First-principles data

yttrium indium nitride YIn3N4 (#221), on the lattice of ScIn3N4
functional: PET-OMAD-S (machine-learned potential)
longitudinal speed of sound in a polycrystal: 6.789 km/s
transverse speed of sound in a polycrystal: 3.814 km/s
elastic Debye temperature: 547.8 K

intermetallic MnFe3Ni8 (#69)
functional: GGA-PBEsol
longitudinal speed of sound in a polycrystal: 6.130 km/s
transverse speed of sound in a polycrystal: 3.334 km/s
elastic Debye temperature: 501.7 K

intermetallic LiNbIrTl (#216)
functional: PET-OMAD-S (machine-learned potential)
longitudinal speed of sound in a polycrystal: 4.106 km/s
transverse speed of sound in a polycrystal: 1.863 km/s
elastic Debye temperature: 248.1 K

half-Heusler ZrPdPb (F-43m)
functional: LDA
remark: doubtful: the cell isn't fully relaxed
longitudinal speed of sound in a polycrystal: 4.420 km/s
transverse speed of sound in a polycrystal: 2.297 km/s
elastic Debye temperature: 277.0 K

Fe4PtPdNi2 (Cmmm), at 10 GPa
functional: r²SCAN
longitudinal speed of sound in a polycrystal: 5.661 km/s
transverse speed of sound in a polycrystal: 2.818 km/s
elastic Debye temperature: 411.5 K

TaMoNiAl (F-43m)
functional: PET-OMat-S (machine-learned potential)
longitudinal speed of sound in a polycrystal: 5.235 km/s
transverse speed of sound in a polycrystal: 2.627 km/s
elastic Debye temperature: 356.5 K

intermetallic FeRhPd2 (#123)
functional: GGA-PBEsol
longitudinal speed of sound in a polycrystal: 5.546 km/s
transverse speed of sound in a polycrystal: 2.914 km/s
elastic Debye temperature: 405.4 K

intermetallic ZrRhGa (#187)
functional: GGA-PBEsol
longitudinal speed of sound in a polycrystal: 5.058 km/s
transverse speed of sound in a polycrystal: 2.357 km/s
elastic Debye temperature: 310.8 K